formula & symmetry & system & functional & remark & result & expt. \\
\hline
GaAl2N3 & Cm & - & MACE-MPA-0 (machine-learned potential) & - & volume per atom 11.0 Å³ per atom & - \\
ZnSiP$_2$ & P3m1 & - & GGA-PBEsol & - & unit-cell edge length a 3.747 Å; cell parameter along the c axis 6.214 Å; mass density 3.415 g/cm3; mean NN distance 2.252 Å; shortest interatomic distance d$_{min}$ 2.189 Å & ZnSiP2 (I-42d): density 3.39 g/cm³ (X-ray) \\
VW3Ge2Si6 & C2/m & As substituting for Si (next to 1 Ge, 4 Si, 3 V and 2 W), 1 in 18 & GGA-PBEsol & - & unit-cell edge length a 7.904 Å; unit-cell edge length b 4.552 Å; cell parameter along the c axis 9.093 Å; ⟨d$_{NN}$⟩ (dopant site, 10-fold coordination) 2.653 Å; atomic volume change ΔΩ/Ω$_0$ 0.481 % & - \\
cubic Laves phase NaAu$_2$ & - & neutral missing Au atom, 24-atom cell & r²SCAN & - & mean radial shift ⟨Δr⟩ of the defect's first neighbours (negative if inward) -0.057 Å; max. displacement of host atoms 0.057 Å & - \\
scandium gallium nitride (ScGaN$_2$) & P3m1 & (11$\bar{2}$0) slab, 6.8 Å film & SCAN & doubtful: it includes the strain energy of another functional's geometry & surface energy per unit area 1.48 J/m^2 & - \\
TeSe$_5$ & P1 & Sb replacing Se (site 1 of 5), 4% Sb & GGA-PBEsol & - & unit-cell edge length a 4.106 Å; unit-cell edge length b 6.565 Å; cell parameter along the c axis 6.644 Å; ⟨d$_{NN}$⟩ (dopant site, 2-fold coordination) 2.696 Å; atomic volume change ΔΩ/Ω$_0$ -0.126 % & - \\
HfNbC2 & P-6m2 & (11-20) surface, 4.8 Å film & SevenNet-l3i5 (machine-learned potential) & - & surface energy per unit area 2.89 J/m^2 & - \\
Th-Al-Pt compound ThAlPt$_2$ & Cmcm & - & MACE-MPA-0 (machine-learned potential) & - & frequency of the highest optical mode at Γ in the computed cell 266.6 cm-1 & - \\
Ge$_3$Sn & P3m1 & - & PET-OMat-S (machine-learned potential) & - & ΔH$_f$ 0.05 eV per atom & - \\
sinoite (Si$_2$N$_2$O) & - & (010) slab, 5.5 Å film & HSE & - & calculated bandgap 3.92 eV & - \\
C54-TiSi$_2$(100) & - & 5.9 Å film & GGA-PBE & - & density of states within about 0.2 eV of the Fermi energy 0.679 states/eV per atom & - \\
ZnCdPbSn$_2$Se$_5$ & Cm & - & GGA-PBE & doubtful: the gap is so narrow that the bands may be inverted & electron effective mass 0.17 mₑ & - \\
GeSi2N4 & Cc & - & GGA-PBE & - & volume per atom 10.3 Å³ per atom & - \\
ZrO2 & Pca21 & (100) surface, 5.2 Å film & GGA-PBE & - & ionization energy 7.30 eV & - \\
titanium vanadium niobium oxide (TiVNb$_2$O$_8$) & C222 & - & GGA-PBE & - & density of states within about 0.4 eV of the Fermi energy 0.451 states/eV per atom; near-E$_F$ spin polarization 63.23 %; largest local magnetic moment (spin contribution) 1.582 μ_B; energy of mixing ΔE$_{mix}$ (reference states: VNbO$_4$ and TiNbO$_4$, both in space group I$\bar{4}$m2) -17.06 meV atom⁻¹ & - \\
InSbTe$_3$ & C2/m & atomically thin sheet, 1 layer & PBE+D3(BJ) & - & work function φ 4.94 eV & - \\
1T-HfS2 & P-3m1 & sheet, 5 layers & PBE+D3(BJ) & - & calculated direct gap E$_g$,dir 1.850 eV & - \\
TaGa2Al & I-4m2 & (100) surface, 3.8 Å film & GGA-PBEsol & - & work function φ 4.10 eV & - \\
InAlPSb & P3m1 & - & PET-MAD-S 1.6 (machine-learned potential) & - & K$_0$ 57 GPa & - \\
zirconium tantalum niobium nitride (ZrTaNb$_2$N$_4$) & P3m1 & - & r²SCAN+D3(BJ)-ATM & doubtful: it includes the strain energy of another functional's geometry & ΔH$_f$ -1.47 eV per atom & - \\
niobium tungsten molybdenum sulfide (NbWMoS$_6$) & Cm & atomically thin sheet, 1 layer & DFT-LDA & doubtful: it includes the strain energy of another functional's geometry & ΔH$_f$ -1.04 eV per atom & - \\
Ba$_2$CsPI$_2$ & P$\bar{6}$m2 & S replacing I, 1 in 8 & r²SCAN & - & net spin magnetisation per cell 1.006 μ_B; largest local magnetic moment (spin contribution) 0.246 μ_B & - \\
graphite (C) & P6$_3$/mmc & neutral C vacancy (site 1 of 2), under +3% of biaxial strain in the (0001) plane, 48-atom cell, from the pure elements & SevenNet-l3i5 (machine-learned potential) & doubtful: it includes the strain energy of another functional's geometry & formation enthalpy 6.71 eV & - \\
fcc Ni & - & substitutional Ag, 1 in 27 & RPBE & doubtful: it includes the strain energy of another functional's geometry & ΔE$_{sub}$ 1.14 eV & - \\
magnesium zinc oxide (Mg$_3$ZnO$_4$) & Pm$\bar{3}$m & - & GGA-PBE & - & mass density 4.307 g/cm3; mean NN distance 2.136 Å; unit-cell edge length a 4.273 Å; average distance between Mg and its 6 nearest neighbours 2.136 Å; average distance between Zn and its 6 nearest neighbours 2.136 Å & - \\
In$_2$PAs & P$\bar{4}$m2 & neutral missing P atom, 32-atom cell, from the pure elements & revPBE & doubtful: it includes the strain energy of another functional's geometry & formation enthalpy 2.38 eV & - \\
Mg2Zn2S3Te & Amm2 & - & MACE-MPA-0 (machine-learned potential) & - & transverse elastic wave velocity in the polycrystal 2.316 km s⁻¹; Debye temperature Θ$_D$ from the average sound velocity 267.9 K & - \\
Pd-Ni compound Pd$_3$Ni$_4$ & R$\bar{3}$m & - & SevenNet-l3i5 (machine-learned potential) & - & K$_0$ 182 GPa & - \\
beryllium zinc sulfide (BeZn$_2$S$_3$) & P3m1 & (11$\bar{2}$0) slab, 3.7 Å film & GGA-PBEsol & - & calculated bandgap 3.37 eV & - \\
TiSiGe & F222 & (110) surface, 6.4 Å film & vdW-DF-cx & doubtful: it includes the strain energy of another functional's geometry & surface energy per unit area 1.86 J/m^2 & - \\
orthorhombic PtSi(001) & Pnma & 8.9 Å film & GGA-PBE & doubtful: it includes the strain energy of another functional's geometry & surface energy per unit area 1.60 J/m^2 & - \\
Co-Pt-Al compound CoPt$_2$Al$_2$ & Imm2 & (010) slab, 3.7 Å film & GGA-PBE & - & surface energy per unit area 1.58 J/m^2 & - \\